## ordered SrSn₀.₅Si₀.₅ in Amm2
DFT-r2SCAN results
plasma energy: 2.37 eV
root-mean-square Fermi velocity: 4.66 ×10⁵ m/s
electrical resistivity times electron MFP: 43.0 ×10⁻¹⁶ Ω m²
smallest principal plasma frequency: 1.57 eV
maximum plasma frequency: 2.93 eV
resistivity scaling figure of merit ρλ for the best axis: 29.4 ×10⁻¹⁶ Ω m²

## Fe₆Ge₅ in C2/m
DFT-r2SCAN results
enthalpy of formation: 0.05 eV per atom

## Hf₅NiSb₃ in P6₃/mcm
DFT-r2SCAN results
average atomic basin volume of hafnium from Bader analysis: 15.7 Å3
average atomic basin volume of nickel from Bader analysis: 17.6 Å3
average atomic basin volume of antimony from Bader analysis: 27.8 Å3

## Dy₂GeBr₂ in P-3m1
r²SCAN+rVV10 results
enthalpy of formation: -1.69 eV per atom

## FeH10C8O12 in P-1
r²SCAN+U+rVV10 results
Fe 3d electron count per atom (filled states): 6.1
mean energy of the filled iron 3d states measured from the valence band edge: -3.28 eV
H 1s electron count per atom (filled states): 0.4
mean energy of the filled hydrogen 1s states measured from the valence band edge: -8.88 eV
C 2p electron count per atom (filled states): 2.1
mean energy of the filled carbon 2p states measured from the valence band edge: -6.77 eV

## CsKB₈O₁₂F₂ in P321
r²SCAN shifted to the HSE06 gap results
n(E ⊥ c) at 589 nm: 1.57
n_c(589 nm): 1.48

## Ba₂InGe₃ in Cm
DFT-r2SCAN results
Ge 4s electron count per atom (filled states): 1.5
mean energy of the filled germanium 4s states measured from the Fermi level: -8.41 eV
Ge 4p electron count per atom (filled states): 3.1
mean energy of the filled germanium 4p states measured from the Fermi level: -2.62 eV

## C₁₀H₁₀N₄O₆Zn in P2₁/c
r²SCAN+rVV10 results
energy offset between the first and second valence bands: 0.00 eV

## AcNiRuO₆ in P312
r²SCAN+U results
average partial charge on nickel by Bader partitioning: 1.57 e
average partial charge on actinium by Bader partitioning: 2.42 e
average partial charge on ruthenium by Bader partitioning: 2.14 e
average partial charge on oxygen by Bader partitioning: -1.02 e

## Sc4CoNi2Rh in R-3m
DFT-r2SCAN results
shortest Sc–Co bond length: 2.72 angstrom
shortest Sc–Ni bond length: 2.73 angstrom
shortest Sc–Rh bond length: 2.76 angstrom

## NaHF₂ in R-3m
r²SCAN shifted to the HSE06 gap results
static refractive index n(0): 1.29
high-frequency dielectric constant ε_∞: 1.67
optical constant n at 589 nm: 1.30
long-wavelength Δn: 0.066
Δn(589 nm): 0.067
Abbe number: 120
lab value: refractive index = 1.26 (at 589 nm, middle principal value)

## C₂H₈I₆N₄S₂ in C2/c
r²SCAN+rVV10 results
average partial charge on carbon by Bader partitioning: 1.08 e
average partial charge on hydrogen by Bader partitioning: 0.47 e
average partial charge on nitrogen by Bader partitioning: -1.30 e
average partial charge on sulfur by Bader partitioning: 0.02 e
average partial charge on iodine by Bader partitioning: -0.13 e

## C₁₆H₁₈OS in P-1
r²SCAN+rVV10 results
S quadrupolar coupling constant C_Q (absolute value): 30.9 MHz
S NQR frequency ν_NQR (highest line): 17.8 MHz

## CaRh₂Ga₂ in I4/mmm
DFT-r2SCAN results
ε″ (interband, 0.5 eV): 29
ε″ (interband, 0.75 eV): 33
ε″ (interband, 1 eV): 69
ε″ (interband, 1.25 eV): 32
ε″ (interband, 1.5 eV): 24
ε″ (interband, 2 eV): 18

## NdNi2As2 in I4/mmm
DFT-r2SCAN results
elastic modulus c11: 218 GPa
elastic modulus c12: 61.1 GPa
elastic modulus c13: 87.6 GPa
elastic modulus c33: 147 GPa
elastic modulus c44: 66.2 GPa
elastic modulus c66: 44.5 GPa

## Sr₂Ag₆Zn in P-3m1
DFT-r2SCAN results
ε″ (interband, 0.5 eV): 120
ε″ (interband, 0.75 eV): 65
ε″ (interband, 1 eV): 39
ε″ (interband, 1.25 eV): 26
ε″ (interband, 1.5 eV): 17
ε″ (interband, 2 eV): 9.9

## Nb6SnTe in Pm-3
DFT-r2SCAN results
elastic modulus c11: 325 GPa
elastic modulus c12: 102 GPa
elastic modulus c44: 70.2 GPa

## Ba₂PtSn in P2₁/m
DFT-r2SCAN results
remark: elastically unstable
elastic modulus c11: 61.3 GPa
elastic modulus c12: 21.9 GPa
elastic modulus c13: 28.7 GPa
elastic modulus c22: 70.9 GPa
elastic modulus c23: 16.9 GPa
elastic modulus c33: 51.7 GPa

## Ni₂CoSe₆ in C2/m
r²SCAN+rVV10 results
ρλ product along the least favorable axis: 56.5 ×10⁻¹⁶ Ω m²

## Cu₃PtO₆ in P1
r²SCAN+U results
plasma energy: 0.38 eV
root-mean-square Fermi velocity: 0.79 ×10⁵ m/s
electrical resistivity times electron MFP: 288 ×10⁻¹⁶ Ω m²
smallest principal plasma frequency: 0.33 eV
maximum plasma frequency: 0.41 eV
resistivity scaling figure of merit ρλ for the best axis: 259 ×10⁻¹⁶ Ω m²

## La₃Ga₃Al₂SnO₁₄ in P321
DFT-r2SCAN results
energy offset between the first and second valence bands: 0.00 eV

## Ce₂Ir₃Si₅ in Ibam
DFT-r2SCAN results
modulus of rigidity: 87.9 GPa
Young's modulus: 223 GPa
Poisson's ratio ν: 0.27
ρ: 9.73 g/cm^3
bulk modulus under hydrostatic loading: 159 GPa
universal anisotropy index A^U: 0.13

## BaCaCrF₇ in P2/c
DFT-HSE06 results
largest unsigned sphere-projected magnetic moment among chromium sites: 2.38 μB

## SrRh2Ir in R-3m
DFT-r2SCAN results
shortest Rh–Ir bond length: 2.54 angstrom
shortest Sr–Ir bond length: 3.15 angstrom
shortest Sr–Rh bond length: 3.16 angstrom

## Nb₄BTe₅ in C2/m
DFT-r2SCAN results
reflectance trough wavelength: 600 nm
reflectance at the dip: 41 %

## IrNb₃S₈ in C2/m
r²SCAN+rVV10 results
reflectance at 450 nm: 27 %
reflectance at 550 nm: 33 %
reflectance at 633 nm: 33 %
reflectance at 650 nm: 33 %

## Rb₄Tb₃NpS₈ in R-3m
r²SCAN+rVV10 results
remark: 4f levels left out
computed E_gap: 0.89 eV

## BaCd2CoF8 in P2/m
r²SCAN+U results
net magnetization: 0.25 μB/atom

## RbAg2InBr6 in R3
r²SCAN+rVV10 results
CBM effective mass: 0.36 m0

## TlSmW₂O₈ in C2/c
DFT-r2SCAN results
bulk modulus: 103 GPa

## TiVSi in Pnma
DFT-r2SCAN results
real permittivity ε′ at 633 nm: 1.9
imaginary part of the dielectric constant at a wavelength of 633 nm: 21

## Ti2VO5(OH) in P21/c
r²SCAN+U results
bulk modulus: 170 GPa